Computed values

Crystal, Space group, Method, Remark, Result
Sc3CBi, Pm-3m, DFT (r2SCAN), -, single-crystal elastic constant C11 206 GPa; single-crystal elastic constant C12 46.4 GPa; single-crystal elastic constant C44 68.0 GPa
Mg2Ru7O18, P-1, DFT (r2SCAN), -, single-crystal elastic constant C11 203 GPa; single-crystal elastic constant C12 66.1 GPa; single-crystal elastic constant C13 83.8 GPa; single-crystal elastic constant C22 227 GPa; single-crystal elastic constant C23 100 GPa; single-crystal elastic constant C33 230 GPa
monoclinic Y4Rh4Ga, C2/m, DFT (r2SCAN), -, single-crystal elastic constant C46 0.0 GPa
tetragonal HfNbMnFe, P4mm, DFT (r2SCAN), -, single-crystal elastic constant C11 371 GPa; single-crystal elastic constant C12 94.8 GPa; single-crystal elastic constant C13 93.9 GPa; single-crystal elastic constant C33 369 GPa; single-crystal elastic constant C44 66.1 GPa; single-crystal elastic constant C66 71.6 GPa
monoclinic bismuth diselenide, C2/m, r2SCAN+rVV10, -, single-crystal elastic constant C11 65.0 GPa; single-crystal elastic constant C12 6.4 GPa; single-crystal elastic constant C13 4.9 GPa; single-crystal elastic constant C22 73.7 GPa; single-crystal elastic constant C23 36.0 GPa; single-crystal elastic constant C33 63.7 GPa
Ba6BiTe2I3, C2/m, r2SCAN+rVV10, -, single-crystal elastic constant C46 11.9 GPa
monoclinic Sr2InSn4, P21/m, DFT (r2SCAN), -, single-crystal elastic constant C11 65.9 GPa; single-crystal elastic constant C12 27.3 GPa; single-crystal elastic constant C13 32.7 GPa; single-crystal elastic constant C22 52.3 GPa; single-crystal elastic constant C23 21.4 GPa; single-crystal elastic constant C33 48.4 GPa
cubic NbIr7, Fm-3m, DFT (r2SCAN), -, single-crystal elastic constant C11 582 GPa; single-crystal elastic constant C12 240 GPa; single-crystal elastic constant C44 271 GPa
triclinic zinc disulfate, P-1, DFT (r2SCAN), -, single-crystal elastic constant C44 22.4 GPa; single-crystal elastic constant C55 28.2 GPa; single-crystal elastic constant C66 19.3 GPa; single-crystal elastic constant C14 -2.7 GPa; single-crystal elastic constant C15 -2.6 GPa; single-crystal elastic constant C16 -16.1 GPa
Ca2FeTa2O8, C2/c, r2SCAN+U, -, single-crystal elastic constant C44 62.4 GPa; single-crystal elastic constant C55 50.0 GPa; single-crystal elastic constant C66 32.4 GPa; single-crystal elastic constant C15 23.8 GPa; single-crystal elastic constant C25 -0.4 GPa; single-crystal elastic constant C35 29.0 GPa
monoclinic HfZrTi2N4, P2/m, DFT (r2SCAN), -, single-crystal elastic constant C11 500 GPa; single-crystal elastic constant C12 155 GPa; single-crystal elastic constant C13 174 GPa; single-crystal elastic constant C22 487 GPa; single-crystal elastic constant C23 167 GPa; single-crystal elastic constant C33 468 GPa
orthorhombic YPd4Si, Cmmm, DFT (r2SCAN), -, single-crystal elastic constant C11 216 GPa; single-crystal elastic constant C12 110 GPa; single-crystal elastic constant C13 112 GPa; single-crystal elastic constant C22 242 GPa; single-crystal elastic constant C23 122 GPa; single-crystal elastic constant C33 257 GPa
orthorhombic Mg2ZrIr2, Cmmm, DFT (r2SCAN), elastically unstable, single-crystal elastic constant C11 203 GPa; single-crystal elastic constant C12 48.7 GPa; single-crystal elastic constant C13 32.9 GPa; single-crystal elastic constant C22 102 GPa; single-crystal elastic constant C23 35.6 GPa; single-crystal elastic constant C33 185 GPa
monoclinic TiNbO4, Cm, r2SCAN+U, -, single-crystal elastic constant C46 23.1 GPa
triclinic C10H18Cu3N4O16P4, P-1, r2SCAN+rVV10, -, single-crystal elastic constant C24 -2.9 GPa; single-crystal elastic constant C25 7.8 GPa; single-crystal elastic constant C26 8.5 GPa; single-crystal elastic constant C34 0.6 GPa; single-crystal elastic constant C35 24.0 GPa; single-crystal elastic constant C36 4.8 GPa
monoclinic Ca3Rh2Ge4, C2/m, DFT (r2SCAN), -, single-crystal elastic constant C11 97.9 GPa; single-crystal elastic constant C12 64.5 GPa; single-crystal elastic constant C13 38.5 GPa; single-crystal elastic constant C22 125 GPa; single-crystal elastic constant C23 44.3 GPa; single-crystal elastic constant C33 150 GPa
Ba3Rh(CN)3, P63/m, DFT (r2SCAN), -, single-crystal elastic constant C11 90.5 GPa; single-crystal elastic constant C12 49.8 GPa; single-crystal elastic constant C13 20.4 GPa; single-crystal elastic constant C33 110 GPa; single-crystal elastic constant C44 15.4 GPa
monoclinic LaPd2In2, P21/m, DFT (r2SCAN), -, single-crystal elastic constant C46 -9.2 GPa
monoclinic LiCa2IO6, P21/c, DFT (r2SCAN), -, single-crystal elastic constant C11 172 GPa; single-crystal elastic constant C12 48.5 GPa; single-crystal elastic constant C13 68.9 GPa; single-crystal elastic constant C22 142 GPa; single-crystal elastic constant C23 68.2 GPa; single-crystal elastic constant C33 143 GPa
tetragonal La3Ti2O4N3, I-4m2, DFT (r2SCAN), -, single-crystal elastic constant C11 305 GPa; single-crystal elastic constant C12 126 GPa; single-crystal elastic constant C13 129 GPa; single-crystal elastic constant C33 285 GPa; single-crystal elastic constant C44 102 GPa; single-crystal elastic constant C66 110 GPa
orthorhombic LiHgI3, Cmc21, r2SCAN+rVV10, -, single-crystal elastic constant C44 2.2 GPa; single-crystal elastic constant C55 7.7 GPa; single-crystal elastic constant C66 7.7 GPa
rock-salt cadmium selenide, -, DFT (r2SCAN), -, single-crystal elastic constant C11 121 GPa; single-crystal elastic constant C12 44.9 GPa; single-crystal elastic constant C44 31.8 GPa
monoclinic LiSnF5, C2/c, DFT (r2SCAN), -, single-crystal elastic constant C46 4.3 GPa
monoclinic C16H12CuN4O4, C2/c, r2SCAN+rVV10, -, single-crystal elastic constant C46 5.2 GPa
YAu3Al, P21/m, DFT (r2SCAN), -, single-crystal elastic constant C11 133 GPa; single-crystal elastic constant C12 106 GPa; single-crystal elastic constant C13 95.5 GPa; single-crystal elastic constant C22 153 GPa; single-crystal elastic constant C23 84.9 GPa; single-crystal elastic constant C33 192 GPa
triclinic C10H20CdN10O10, P-1, r2SCAN+rVV10, -, single-crystal elastic constant C24 0.6 GPa; single-crystal elastic constant C25 -2.2 GPa; single-crystal elastic constant C26 -7.0 GPa; single-crystal elastic constant C34 -0.1 GPa; single-crystal elastic constant C35 -1.0 GPa; single-crystal elastic constant C36 -4.5 GPa
monoclinic Y2Ru2CP2, C2/m, DFT (r2SCAN), -, single-crystal elastic constant C44 88.0 GPa; single-crystal elastic constant C55 57.2 GPa; single-crystal elastic constant C66 52.7 GPa; single-crystal elastic constant C15 -21.8 GPa; single-crystal elastic constant C25 11.1 GPa; single-crystal elastic constant C35 -23.9 GPa
trigonal RbUTaS6, P312, r2SCAN+rVV10, -, single-crystal elastic constant C11 65.1 GPa; single-crystal elastic constant C12 39.3 GPa; single-crystal elastic constant C13 16.4 GPa; single-crystal elastic constant C33 16.0 GPa; single-crystal elastic constant C44 9.1 GPa; single-crystal elastic constant C15 6.2 GPa
monoclinic Mn3In2Sb3O14, C2/m, r2SCAN+U, -, single-crystal elastic constant C11 293 GPa; single-crystal elastic constant C12 115 GPa; single-crystal elastic constant C13 119 GPa; single-crystal elastic constant C22 335 GPa; single-crystal elastic constant C23 123 GPa; single-crystal elastic constant C33 252 GPa
hexagonal La2Mg6In3, P-62m, DFT (r2SCAN), -, single-crystal elastic constant C11 59.6 GPa; single-crystal elastic constant C12 38.8 GPa; single-crystal elastic constant C13 28.2 GPa; single-crystal elastic constant C33 83.0 GPa; single-crystal elastic constant C44 24.9 GPa
orthorhombic MgCoSn2, Cmcm, DFT (r2SCAN), -, single-crystal elastic constant C11 126 GPa; single-crystal elastic constant C12 58.3 GPa; single-crystal elastic constant C13 74.0 GPa; single-crystal elastic constant C22 152 GPa; single-crystal elastic constant C23 56.5 GPa; single-crystal elastic constant C33 137 GPa
rhombohedral SrMgRhCu, R3m, DFT (r2SCAN), -, single-crystal elastic constant C11 111 GPa; single-crystal elastic constant C12 49.4 GPa; single-crystal elastic constant C13 18.3 GPa; single-crystal elastic constant C33 78.1 GPa; single-crystal elastic constant C44 15.3 GPa; single-crystal elastic constant C14 -1.2 GPa